{"compound": "amorphous Ga-Zn-O with Ga:Zn = 5:1", "system": "O atom (bonded to 3 Ga at 1.83 to 1.98 Å), defect-free, quenched sample 8", "method": "LAK on r²SCAN geometries", "remark": "such values missed their lab check; a learned potential made the glass", "¹⁷O quadrupole coupling constant (C_Q) [MHz]": 5.68}
{"compound": "amorphous In-Ga-O with In:Ga = 1:2", "system": "O atom (bonded to 1 In and 2 Ga at 1.83 to 2.12 Å) (the higher in coupling of 2 such), defect-free, quenched sample 8", "method": "LAK on r²SCAN geometries", "remark": "such values missed their lab check; a learned potential made the glass", "¹⁷O quadrupole coupling constant (C_Q) [MHz]": 5.81}
{"compound": "amorphous In-Ga oxide (In:Ga = 3:1)", "system": "O atom (bonded to 3 In and 1 Ga; 2.84 Å from the defect) at an O vacancy (charge +2; the missing O was bonded to 3 In; nearest metals In at 2.5 Å, In at 2.6 Å, In at 2.9 Å, Ga at 3.1 Å and In at 3.2 Å)", "method": "HSE06 on r²SCAN geometries", "remark": "such values missed their lab check; a learned potential made the glass; includes a lasting rearrangement of the glass", "¹⁷O quadrupole coupling constant (C_Q) [MHz]": -2.16}
{"compound": "amorphous In-Zn oxide (In:Zn = 5:1)", "system": "O atom (bonded to 3 In at 2.03 to 2.09 Å), defect-free, quenched sample 7", "method": "r²SCAN with semicore states", "remark": "such values missed their lab check; a learned potential made the glass", "¹⁷O quadrupole coupling constant (C_Q) [MHz]": 5.21}
{"compound": "amorphous Ga-Zn-O with Ga:Zn = 1:1", "system": "O atom (bonded to 2 Ga and 1 Zn at 1.87 to 1.96 Å), defect-free, quenched sample 7", "method": "LAK on r²SCAN geometries", "remark": "such values missed their lab check; a learned potential made the glass", "¹⁷O quadrupole coupling constant (C_Q) [MHz]": 6.04}
{"compound": "amorphous In-Ga-O with In:Ga = 2:1", "system": "O atom (bonded to 2 In and 1 Ga; 3.16 Å from the defect) at an O vacancy (charge 0; the missing O was bonded to 1 In and 2 Ga; nearest metals Ga at 1.7 Å, Ga at 2.0 Å, In at 2.4 Å, In at 2.9 Å and Ga at 3.7 Å)", "method": "DFT-r2SCAN", "remark": "such values missed their lab check; a learned potential made the glass; it may ionize in a larger cell", "¹⁷O quadrupole coupling constant (C_Q) [MHz]": 3.92, "EFG asymmetry parameter η": 0.56}
{"compound": "a-InGaZnO (In:Ga:Zn = 3:2:1)", "system": "O atom (bonded to 2 In and 1 Ga; 2.71 Å from the defect) at an O vacancy holding one H (charge -1; as H on metal; the missing O was bonded to 2 In and 2 Ga; nearest metals Ga at 1.6 Å, In at 2.1 Å, Ga at 2.2 Å, In at 2.8 Å and Zn at 3.4 Å)", "method": "LAK on r²SCAN geometries", "remark": "such values missed their lab check; a learned potential made the glass; it may ionize in a larger cell; metals trap two of the electrons, and in HSE06 such forms are almost never as stable as charge +1; the sign means little, as η is near 1", "¹⁷O quadrupole coupling constant (C_Q) [MHz]": 4.52}
{"compound": "InGaZnO4 (amorphous)", "system": "O atom (bonded to 1 In, 1 Ga and 1 Zn; 3.22 Å from the defect) at an O vacancy (charge +2; the missing O was bonded to 2 In and 2 Ga; nearest metals In at 2.2 Å, Ga at 2.3 Å, Ga at 2.4 Å, In at 2.7 Å and Ga at 3.3 Å)", "method": "LAK on r²SCAN geometries", "remark": "such values missed their lab check; a learned potential made the glass; the sign means little, as η is near 1", "¹⁷O quadrupole coupling constant (C_Q) [MHz]": 3.71}
{"compound": "amorphous In-Zn oxide (In:Zn = 1:2)", "system": "O atom (bonded to 2 In and 2 Zn; 3.57 Å from the defect) at an O vacancy (charge +2; the missing O was bonded to 5 Zn; nearest metals Zn at 2.0 Å, Zn at 2.1 Å, Zn at 2.1 Å, Zn at 2.5 Å and Zn at 2.5 Å)", "method": "HSE06 on r²SCAN geometries", "remark": "such values missed their lab check; a learned potential made the glass; includes a lasting rearrangement of the glass", "¹⁷O quadrupole coupling constant (C_Q) [MHz]": 3.74}
{"compound": "a-InGaZnO (In:Ga:Zn = 2:3:1)", "system": "O atom (bonded to 1 In, 1 Ga and 1 Zn; 3.12 Å from the defect) at an O vacancy (charge +2; the missing O was bonded to 1 In, 1 Ga and 1 Zn; nearest metals Zn at 2.3 Å, In at 2.4 Å, Ga at 2.6 Å, In at 3.0 Å and In at 3.2 Å)", "method": "DFT-r2SCAN", "remark": "such values missed their lab check; a learned potential made the glass; includes a lasting rearrangement of the glass", "¹⁷O quadrupole coupling constant (C_Q) [MHz]": 3.34, "EFG asymmetry parameter η": 0.14}
{"compound": "amorphous In-Zn-O with In:Zn = 2:1", "system": "O atom (bonded to 4 In at 2.10 to 2.35 Å), defect-free, quenched sample 6", "method": "r²SCAN with semicore states", "remark": "such values missed their lab check; a learned potential made the glass", "¹⁷O quadrupole coupling constant (C_Q) [MHz]": 3.16}
{"compound": "Ga2O3 (amorphous)", "system": "O atom (bonded to 3 Ga; to 4 Ga without the defect; 2.36 Å from the defect) at interstitial H (charge -1; as a hydroxyl; nearest metals Ga at 2.3 Å, Ga at 2.3 Å, Ga at 2.4 Å, Ga at 2.5 Å and Ga at 2.9 Å)", "method": "LAK on r²SCAN geometries", "remark": "such values missed their lab check; a learned potential made the glass; metals trap two of the electrons; includes a lasting rearrangement of the glass", "¹⁷O quadrupole coupling constant (C_Q) [MHz]": 4.08}
{"compound": "a-InGaZnO (In:Ga:Zn = 1:1:2)", "system": "O atom (bonded to 1 Ga and 2 Zn at 1.81 to 1.94 Å), defect-free, quenched sample 7", "method": "r²SCAN with semicore states", "remark": "such values missed their lab check; a learned potential made the glass", "¹⁷O quadrupole coupling constant (C_Q) [MHz]": 4.83}
{"compound": "amorphous Ga-Zn-O with Ga:Zn = 2:1", "system": "O atom (bonded to 3 Ga and 1 Zn; 2.93 Å from the defect) at an O vacancy (charge +2; the missing O was bonded to 3 Ga; nearest metals Ga at 2.3 Å, Ga at 2.4 Å, Ga at 2.7 Å, Zn at 2.9 Å and Ga at 3.1 Å)", "method": "HSE06 on r²SCAN geometries", "remark": "such values missed their lab check; a learned potential made the glass; includes a lasting rearrangement of the glass", "¹⁷O quadrupole coupling constant (C_Q) [MHz]": 4.61}
{"compound": "amorphous Ga-Zn-O with Ga:Zn = 1:2", "system": "O atom (bonded to 1 Ga and 3 Zn at 1.89 to 2.29 Å), defect-free, quenched sample 4", "method": "r²SCAN with semicore states", "remark": "such values missed their lab check; a learned potential made the glass", "¹⁷O quadrupole coupling constant (C_Q) [MHz]": 2.89}
{"compound": "amorphous In-Ga-Zn oxide (In:Ga:Zn = 5:1:3)", "system": "O atom (bonded to 2 In and 1 Zn; to 2 In and 2 Zn without the defect; 2.92 Å from the defect) at an O vacancy (charge 0; the missing O was bonded to 1 In, 1 Ga and 1 Zn; nearest metals Ga at 1.4 Å, Zn at 1.6 Å, In at 2.1 Å, Zn at 3.3 Å and Zn at 3.4 Å)", "method": "HSE06 on r²SCAN geometries", "remark": "such values missed their lab check; a learned potential made the glass", "¹⁷O quadrupole coupling constant (C_Q) [MHz]": 4.97}